DFT results

amorphous InGaZnO4 of low density (4.75 g/cm³), O atom (bonded to 2 In and 1 Ga at 1.88 to 2.20 Å), defect-free, quenched sample 2
functional: HSE06 on r2SCAN geometries
remark: such values missed their lab check; a learned potential made the glass
NQCC C_Q for ¹⁷O: 5.35 MHz